Simulation summary

Ag2Pd (#164), keeping the PdZn2 lattice
functional: r2SCAN meta-GGA
lowest optical phonon at the zone centre (negative if imaginary): 117.2 cm⁻¹